Relaxed structures from a DFT study of a (001) superlattice of anatase TiO2 and HfO2; 5 and 1 cation planes in turn, stress-free

They can include metastable forms, forms that only their symmetry keeps from distorting, and reference structures, such as a clean host or a free molecule. Many lattices were held, and may come from another functional. Learned potentials proposed many of the starting structures, and made any amorphous part.

A crystal, started in the anatase structure (HfTi5O12), relaxed in PBEsol with the lattice free:
{"group": "C2", "cell": {"a": 5.389, "b": 5.388, "c": 14.814, "beta": 100.41}, "sites": [["Hf", "2a", 0, 0.0836, 0], ["O", "4c", 0.0673, 0.3333, 0.6352], ["O", "4c", 0.0759, 0.0826, 0.1491], ["O", "4c", 0.0945, 0.832, 0.6874], ["O", "4c", 0.1025, 0.5831, 0.2036], ["O", "4c", 0.2301, 0.8345, 0.9586], ["O", "4c", 0.237, 0.5836, 0.4739], ["Ti", "2b", 0, 0.3336, 0.5], ["Ti", "4c", 0.1677, 0.8255, 0.822], ["Ti", "4c", 0.1713, 0.5849, 0.3386]]}

A crystal, started in the anatase structure (HfTi5O12), relaxed in r2SCAN+rVV10 with the lattice free:
{"group": "C2", "cell": {"a": 29.091, "b": 5.389, "c": 5.389, "beta": 90.03}, "sites": [["Hf", "4c", 0.25, 0.0818, 0.75], ["O", "4c", 0.0129, 0.5823, 0.75], ["O", "4c", 0.0132, 0.0823, 0.25], ["O", "4c", 0.0678, 0.3317, 0.5006], ["O", "4c", 0.0678, 0.8327, 0.9997], ["O", "4c", 0.0938, 0.8316, 0.4992], ["O", "4c", 0.0938, 0.3318, 0.0003], ["O", "4c", 0.148, 0.5818, 0.75], ["O", "4c", 0.149, 0.082, 0.2503], ["O", "4c", 0.1755, 0.0817, 0.7504], ["O", "4c", 0.1755, 0.5819, 0.2501], ["O", "4c", 0.2297, 0.3498, 0.982], ["O", "4c", 0.2297, 0.8142, 0.5177], ["Ti", "2a", 0, 0.8328, 0], ["Ti", "2b", 0, 0.332, 0.5], ["Ti", "4c", 0.0806, 0.5828, 0.7508], ["Ti", "4c", 0.081, 0.0829, 0.2508], ["Ti", "4c", 0.1613, 0.3303, 0.9962], ["Ti", "4c", 0.1613, 0.8279, 0.4985]]}

A crystal, started in the anatase structure (HfTi5O12), relaxed in LDA with the lattice free:
{"group": "C222_1", "cell": {"a": 5.34, "b": 28.918, "c": 5.34}, "sites": [["Hf", "4b", 0, 0.25, 0.75], ["O", "4b", 0, 0.0132, 0.25], ["O", "4b", 0, 0.149, 0.25], ["O", "4b", 0, 0.1755, 0.75], ["O", "4b", 0, 0.3245, 0.75], ["O", "4b", 0, 0.3523, 0.25], ["O", "4b", 0, 0.4872, 0.25], ["O", "8c", 0.2267, 0.2707, 0.0233], ["O", "8c", 0.2494, 0.0677, 0.9995], ["O", "8c", 0.2498, 0.4063, 0.9994], ["Ti", "4a", 0.2496, 0, 0], ["Ti", "4b", 0, 0.0809, 0.25], ["Ti", "4b", 0, 0.4195, 0.25], ["Ti", "8c", 0.2486, 0.3389, 0.0013]]}
